{"compound": "WSSe", "system": "isolated sheet, biaxial strain ε_∥ = +1.5%", "method": "SCAN", "strain energy per atom [meV/atom]": 6.993, "mean in-plane 2D stress (positive = tensile) [N/m]": 2.474}
{"compound": "NbTaCN", "space_group": "P3m1, #156", "system": "(10-10) in-plane biaxial strain of -3.6%", "method": "PET-MAD-S 1.6 (machine-learned potential)", "strain energy per atom [meV/atom]": 27.72, "average in-plane stress (σ_xx + σ_yy)/2 (tensile > 0) [GPa]": -8.179}
{"compound": "CoFe3B4", "space_group": "Imm2, #44", "system": "+0.5% uniaxial deformation along [100]", "method": "MACE-MPA-0 (machine-learned potential)", "strain energy per atom [meV/atom]": 0.143, "tension-positive uniaxial stress [GPa]": 1.213}
{"compound": "ordered Hf0.25Zr0.75C", "space_group": "Pm-3m, #221", "system": "(110) in-plane biaxial strain of +2.4%", "method": "PET-OMat-S (machine-learned potential)", "strain energy per atom [meV/atom]": 21.48, "average in-plane stress (σ_xx + σ_yy)/2 (tensile > 0) [GPa]": 10.64}
{"compound": "α-SnSe", "space_group": "Pnma", "system": "+1.5% uniaxial strain along [010]", "method": "rev-vdW-DF2", "strain energy per atom [meV/atom]": 0.738, "tension-positive uniaxial stress [GPa]": 0.669}
{"compound": "zinc germanium nitride", "space_group": "R3m, #160", "system": "+2% uniaxial deformation along [0001]", "method": "GGA-PBEsol", "strain energy per atom [meV/atom]": 3.869, "tension-positive uniaxial stress [GPa]": 5.524}
{"compound": "CoNi4Cu5", "space_group": "P-6m2", "system": "+3% biaxial strain in the (0001) plane", "method": "EAM (force field)", "strain energy per atom [meV/atom]": 18.29, "average in-plane stress (σ_xx + σ_yy)/2 (tensile > 0) [GPa]": 7.685}
{"compound": "In3GaTe2Se2", "space_group": "P3m1", "system": "+1% uniaxial strain along [1-100]", "method": "SevenNet-0+D3(BJ) (machine-learned potential)", "strain energy per atom [meV/atom]": 0.367, "tension-positive uniaxial stress [GPa]": 0.387}
{"compound": "TiWO4", "space_group": "Cmmm, #65", "system": "+2.4% uniaxial deformation along [001]", "method": "PET-OMat-S (machine-learned potential)", "remark": "doubtful: it relaxed to a cell whose proportions differ from the given one's by over 8%", "strain energy per atom [meV/atom]": 5.020, "tension-positive uniaxial stress [GPa]": 5.735}
{"compound": "HfTi3O8", "space_group": "Cm", "system": "+1.2% shear strain between [001] and [010]", "method": "GFN1-xTB (tight binding)", "strain energy per atom [meV/atom]": 0.083, "tangential stress [GPa]": 0.488}
{"compound": "Al3AsSb2", "space_group": "P3m1, #156", "system": "+3% biaxial strain parallel to (11-20), zero out-of-plane strain", "method": "LDA (VWN)", "remark": "doubtful: it includes the strain energy of another functional's geometry", "strain energy per atom [meV/atom]": 50.94}
{"compound": "WTaSi2C4", "space_group": "P3m1, #156", "system": "(0001) in-plane biaxial strain of -0.8%", "method": "PET-OMat-S (machine-learned potential)", "strain energy per atom [meV/atom]": 1.942, "average in-plane stress (σ_xx + σ_yy)/2 (tensile > 0) [GPa]": -3.157}
{"compound": "In2NP", "space_group": "P3m1, #156", "system": "(10-10) in-plane biaxial strain of +1.6%", "method": "PET-OMat-S (machine-learned potential)", "strain energy per atom [meV/atom]": 4.480, "average in-plane stress (σ_xx + σ_yy)/2 (tensile > 0) [GPa]": 2.163}
{"compound": "ZnCa4O5", "space_group": "I4/mmm, #139", "system": "-3% uniaxial deformation along [001]", "method": "rigid-ion Morse (force field)", "strain energy per atom [meV/atom]": 10.79, "tension-positive uniaxial stress [GPa]": -9.491}
{"compound": "ordered In0.75Ga0.25N", "space_group": "Pm, #6", "system": "sheared by +4.5% between the [001] and [010] axes", "method": "GFN1-xTB (tight binding)", "strain energy per atom [meV/atom]": 3.646, "tangential stress [GPa]": 1.611}
{"compound": "Zn5CdO6", "space_group": "Pmm2, #25", "system": "(001) in-plane biaxial strain of +0.8%", "method": "PET-OMAD-S (machine-learned potential)", "strain energy per atom [meV/atom]": 0.396, "average in-plane stress (σ_xx + σ_yy)/2 (tensile > 0) [GPa]": 0.652}
{"compound": "ordered Ba0.5Sr0.5ZrO3", "space_group": "Imm2, #44", "system": "(010) in-plane biaxial strain of -2%", "method": "revPBE", "remark": "doubtful: it includes the strain energy of another functional's geometry", "strain energy per atom [meV/atom]": 35.39}
{"compound": "ordered W0.5Mo0.5S1.5Se0.5", "space_group": "P3m1, #156", "system": "-4.5% biaxial strain parallel to (0001), zero out-of-plane strain", "method": "SevenNet-l3i5+D3(BJ) (machine-learned potential)", "strain energy per atom [meV/atom]": 65.93, "average in-plane stress (σ_xx + σ_yy)/2 (tensile > 0) [GPa]": -14.52}
{"compound": "MgZn3O4", "space_group": "Amm2", "system": "-1% uniaxial strain along [010]", "method": "WC", "strain energy per atom [meV/atom]": 0.276, "tension-positive uniaxial stress [GPa]": -0.827}
{"compound": "Co3Ge2Se2", "space_group": "R-3m, #166", "system": "+1.2% uniaxial deformation along [0001]", "method": "PET-OMat-S (machine-learned potential)", "strain energy per atom [meV/atom]": 0.793, "tension-positive uniaxial stress [GPa]": 1.327}
{"compound": "wurtzite gallium(III) arsenide", "system": "+3.6% uniaxial deformation along [11-20]", "method": "Tersoff (force field)", "strain energy per atom [meV/atom]": 8.272, "tension-positive uniaxial stress [GPa]": 3.150}
{"compound": "Zn4MgCaAs4", "space_group": "P2/m, #10", "system": "sheared by +2.25% between the [100] and [010] axes", "method": "PET-MAD-S 1.6+D3(BJ) (machine-learned potential)", "strain energy per atom [meV/atom]": 0.724, "tangential stress [GPa]": 0.521}
{"compound": "ordered Si0.125Ge0.875", "space_group": "P3m1, #156", "system": "-4.5% [0001] uniaxial strain, lateral dimensions fixed", "method": "DFT-LDA", "strain energy per atom [meV/atom]": 24.31, "tension-positive uniaxial stress [GPa]": -8.212}
{"compound": "CaCdMg2Se4", "space_group": "Cm, #8", "system": "(001) in-plane biaxial strain of +2%", "method": "SevenNet-l3i5 (machine-learned potential)", "strain energy per atom [meV/atom]": 3.790, "average in-plane stress (σ_xx + σ_yy)/2 (tensile > 0) [GPa]": 1.011}